Simulation summary

compound & case & functional & remark & q$_{IAO}$(In) in the ground state [e] \\
\hline
a-Al$_{2}$O$_{3}$/a-InGaZnO$_{4}$ stack & In atom (bonded to 6 O at 2.06 to 2.33 Å; 3.5 Å from the defect's centre; 4.3 Å into the amorphous InGaZnO4 from the interface) at a Ga vacancy with added 2 H (charge +1; 2.0 Å into the amorphous InGaZnO4 from the interface) in a stack & HSE06 hybrid DFT & one small model of the interface; includes a wider rearrangement of the stack; a lower structure may be missing & 1.20 \\